Simulation summary

compound	symmetry	case	method	remark	result
Si(001)-(2×1) slab with the remaining surface sites passivated by hydrogen	-	band of the scissor of SiH2 bonded to C and Cl (one mode per cell) at the reacting site after the step SiH2Cl2(g) → SiH2Cl* + Cl* (at the two atoms of one dimer (bare Si and bare C)), 2.4 nm² cell	PBEsol	not checked against measurements; the product may have lower forms	infrared intensity I$_{⊥}$ (per cell, field perpendicular to the surface plane) 2.5 km/mol
cubic BN	F-43m	Cu incorporated on the B sublattice, in its lowest form at each charge	HSE06	not checked against measurements	isotropic elastic dipole in charge state -2 with the Fermi level at the VBM (positive for lattice expansion) 25.7 eV
glassy InGaZnO$_{4}$	-	In atom (neighbours O at 2.10, 2.14, 2.20, 2.28, 2.29 and 2.32 Å; nearest metal Zn at 3.01 Å; 3.93 Å from the defect) at an O vacancy (charge +1; the missing O was bonded to 1 In, 1 Ga and 2 Zn; nearest metals Ga at 1.9 Å, Zn at 2.3 Å, In at 2.4 Å, Zn at 2.4 Å and In at 3.6 Å)	r2SCAN	not checked against measurements; a learned potential made the glass; it may ionize in a larger cell; this method's Ga and In couplings were 30 to 70% too small in two measured radicals; the isotropic part lacks core polarization; this form is never the stable one in HSE06	A$_{iso}$(¹¹⁵In) 84.4 MHz; principal value of A(¹¹⁵In) with the smallest magnitude 82.4 MHz; principal value of A(¹¹⁵In) with the second-largest magnitude 82.7 MHz; ¹¹⁵In HFCC (largest-magnitude principal component) 88.1 MHz
the gas-phase reaction PtI3 → PtI2 + I	-	-	CCSD(T)//PBE0-D3(BJ)	not checked against measurements; spin-orbit coupling is treated only roughly; a large T1 diagnostic; the program warned about an electronic state	bond dissociation energy at 298 K (as an enthalpy) 151.0 kJ/mol
dissociation of adsorbed SiCl$_{2}$ into adsorbed SiCl and Cl on CO-precovered Rh(111) (7.9 CO per nm²)	-	1.01 nm² cell	RPBE//rev-vdW-DF2	not checked against measurements	reaction energy with each species adsorbed separately -0.04 eV
a free-standing (210) film of 2 cation layers cut from brookite (Pbca) TiO2	-	indexed on a 9.2 × 5.4 × 5.1 Å cell, bare	r2SCAN+rVV10	not checked against measurements	surface energy σ (mean of both faces) 1.0 J/m2; absolute difference in E$_{vac}$ between the top and bottom surfaces 0.00 eV
clean Mo(110)	-	MoCl5 adsorbed on a full inhibitor layer of pyrrole (bound by pyrrole → C4H4N* + ½ H2; 4.6 per nm²), 1.54 nm² cell	transition-state theory on optB88-vdW//r2SCAN+rVV10	not checked against measurements; each molecule is taken to wait as the bound ion; the adsorbed precursor is ionized, so this holds only at about one per cell; with estimated vibrations	Arrhenius E$_{a}$ for molecular desorption at 400 °C 1.94 eV; log10 of the rate coefficient for molecular desorption in s⁻¹ at 250 °C -1.9; log10 of the rate coefficient for molecular desorption in s⁻¹ at 400 °C 2.3; log10 of the rate coefficient for molecular desorption in s⁻¹ at 550 °C 4.9
a-InZnO (In:Zn = 1:3)	-	Zn atom (bonded to 4 O; 3.19 Å from the defect) at an O vacancy (charge +2; the missing O was bonded to 1 In and 3 Zn; nearest metals Zn at 1.7 Å, In at 2.0 Å, Zn at 2.6 Å, Zn at 3.1 Å and Zn at 3.2 Å)	HSE06 on r2SCAN geometries	such values missed their lab check; a learned potential made the glass	⁶⁷Zn quadrupole coupling C_Q (eQV_zz/h) 22.6 MHz
gaseous WF3	-	-	r2SCAN-D4//PBE0-D3(BJ)	-	BS-doublet energy relative to the quartet state 18.5 kJ/mol
Cl_Bi defect in a free-standing BiOCl monolayer	-	-	r2SCAN+rVV10	one charge is never the lowest in HSE06 (negative U); such values missed their lab check	transition level ε(0/−) measured from the VBM 1.38 eV; transition level ε(0/−) measured down from the CBM 1.82 eV; charge-state transition energy E(0/-1) on the absolute vacuum scale -6.34 eV
amorphous 1:3:2 indium-gallium-zinc oxide	-	O atom (bonded to 1 In, 1 Ga and 1 Zn; 2.78 Å from the defect) at an O vacancy (charge 0; the missing O was bonded to 1 Ga and 3 Zn; nearest metals Zn at 1.4 Å, Ga at 1.6 Å, Zn at 2.0 Å, Zn at 2.0 Å and Ga at 3.1 Å)	r2SCAN	such values missed their lab check; a learned potential made the glass	C_Q (e²qQ/h) of ¹⁷O 4.23 MHz; electric field gradient asymmetry parameter 0.50
amorphous In-Ga oxide (In:Ga = 1:1)	-	In atom (bonded to 6 O at 2.05 to 2.25 Å), defect-free, quenched sample 1	r2SCAN with semicore states	such values missed their lab check, which had only other elements; a learned potential made the glass	¹¹⁵In NQCC (C_Q) -264 MHz
gas-phase dissociation Ge(OEt)3⁻ → Ge(OEt)2 + OEt⁻	-	-	ωB97M-V//ωB97X-D3(BJ)	not checked against measurements	dissociation energy at 0 K 2.51 eV
amorphous 2:1:2 indium-gallium-zinc oxide	-	O atom (neighbours Zn at 1.92 Å (which has 5 O), In at 2.01 Å (4 O), In at 2.02 Å (5 O); 3.02 Å from the defect) at an O vacancy (charge +1; the missing O was bonded to 2 In and 1 Zn; nearest metals In at 2.0 Å, In at 2.1 Å, Zn at 2.3 Å, Zn at 2.9 Å and Ga at 3.6 Å)	HSE06 on r2SCAN geometries	not checked against measurements; a learned potential made the glass; it may ionize in a larger cell; this form is never the stable one in HSE06	¹⁷O isotropic hyperfine coupling constant -40.9 MHz; ¹⁷O hyperfine principal value (smallest in magnitude) -33.9 MHz; ¹⁷O hyperfine coupling A$_{yy}$ (intermediate-magnitude principal value) -34.0 MHz; largest-magnitude ¹⁷O A-tensor principal component -54.7 MHz
amorphous HfO$_{2}$ film with TiN(001) top and bottom electrodes and 5.2 × 10¹⁴ cm⁻² of extra oxygen	-	interstitial H (3.2 Å into the electrode from the electrode's outer plane; nearest its centre are H at 0.0 Å, Ti at 1.8 Å and Ti at 1.8 Å) in a stack	PBEsol on r2SCAN geometries	atoms' shifts narrowly missed their lab check; one small model of the interface; the stack has a lower, rebuilt form	defect-induced Ti 2p XPS binding energy shift in the initial-state approximation, averaged over the 3 atoms forming the lower-valued of 2 sets located 1.8 Å from the center of the defect -0.02 eV; defect-induced Ti 2p core-level binding energy shift (initial-state approximation, single atom at 1.8 Å from the defect centre, higher-valued of 2 groups there) 0.03 eV; N 1s ΔBE due to the defect (initial state, single atom, r = 1.9 Å from the defect centre) -0.01 eV; defect-induced N 1s XPS binding energy shift in the initial-state approximation, averaged over 3 atoms located 2.0 Å from the center of the defect 0.00 eV; N 1s ΔBE due to the defect (initial state, single atom, r = 3.4 Å from the defect centre) -0.01 eV; defect-induced N 1s XPS binding energy shift in the initial-state approximation, averaged over 5 atoms located 3.5 Å from the center of the defect -0.01 eV
HCN adsorbed on Si-terminated TiSi(210) (axes b < c < a)	-	-	detailed balance with unit sticking on optB88-vdW//rev-vdW-DF2	the same calculation in rev-vdW-DF2 missed its lab check on binding energies	common logarithm of the desorption rate coefficient k$_{des}$ in s⁻¹ at 200 °C -0.8; common logarithm of the desorption rate coefficient k$_{des}$ in s⁻¹ at 300 °C 2.3; common logarithm of the desorption rate coefficient k$_{des}$ in s⁻¹ at 400 °C 4.5